r2SCAN gives SrPtAs2O5 in Cmc21 a ΔE_f of -1.70 eV per atom.
r2SCAN+rVV10 predicts that Cu₃(AsO₄)₂ (copper arsenate) in P1̄, triclinic has a ΔE_f of -1.12 eV per atom. Measurements on Cu3(AsO4)2 (P21/c) find a formation enthalpy of -1.2139 eV/atom (298 K).
r2SCAN predicts that SrPtSe2 in P21/c has a ΔE_f of -1.34 eV per atom.
r2SCAN+U+rVV10 predicts that CrRuSbO7 in P2/c has a ΔE_f of -1.53 eV per atom.